First-principles data

| crystal | symmetry | system | method | remark | energy of formation [eV] |
|---|---|---|---|---|---|
| Ta7NbN4 | P3m1 | neutral Ta vacancy (site 6 of 7), 48-atom cell, from the pure elements | r2SCAN+SOC | doubtful: it includes the strain energy of another functional's geometry | 2.25 |
| GaGeSe | R-3m, rhombohedral | neutral Ge self-interstitial, 24-atom cell, from the pure elements | vdW-DF3-opt1 | doubtful: it includes the strain energy of another functional's geometry | 2.33 |